We ran r²SCAN on Ta2HfMoP4 in P3m1 (on the lattice of Ta2NbMoP4) and found that its 300 K lattice-scattering resistivity in the basal plane is 35.35 uOhm cm, its c-axis electron-phonon resistivity at 300 K is 90.09 uOhm cm, its λ$_{e}$-ph is 0.196 and its mean free path l$_{e}$ of conduction electrons at 300 K is 9.407 nm.